Simulation summary

FeNi3 [P4/nmm, No. 129]
functional: HSE06
N(E) within ~0.2 eV of EF: 0.515 states/eV per atom
spin polarization around the Fermi energy: -60.68 %
largest on-site spin moment: 3.083 μ_B
experiment: FeNi3 (phase not stated): ordered moment = 2.91 μB (for Fe)

ZnAgPdBa [R3m, No. 160]
functional: PBEsol
N(E) within ~0.2 eV of EF: 0.412 states/eV per atom
mean magnitude of the group velocity on the Fermi surface: 5.615 10⁵ m/s
G_Hill: 21.18 GPa
aggregate Young's modulus Y (VRH): 55.78 GPa
C11: 97.48 GPa
C12: 44.55 GPa

Sn2Cd2PAs3 [C2, No. 5]
functional: PBEsol
G_Hill: 24.75 GPa
aggregate Young's modulus Y (VRH): 64.88 GPa
Poisson's ratio νH in the Hill approximation: 0.311
longitudinal acoustic velocity (polycrystalline average): 4.060 km s⁻¹
vt (polycrystal): 2.127 km s⁻¹
Debye temperature from elastic constants: 235.4 K

beta-InSe, Al atom occupying a Se lattice site, 1 in 16
functional: r2SCAN+rVV10
remark: doubtful: the moment doesn't fit the electron count, so bands are partly filled on this k-mesh
net magnetic moment of the simulation cell (spin only): 0.778 μ_B
largest on-site spin moment: 0.161 μ_B